First-principles data

Cu₄TiP₂As₂ [P4/mmm, no. 123], neutral Cu vacancy, 36-atom cell; DFT (PBE); density of states within about 0.4 eV of the Fermi level: 0.496 states/eV per atom
titanium, thin film exposing the (101̄0) face, about 13 Å thick, with Al for the outermost Ti; DFT-LDA; work function: 4.75 eV
CuAgAl₂Se₄ [I4̄, no. 82]; DFT (PBEsol); formation energy: -0.58 eV per atom
WMoS2Te2 [Cm], sheet, 2 layers; r2SCAN+D3(BJ); cleavage energy: 0.42 J/m²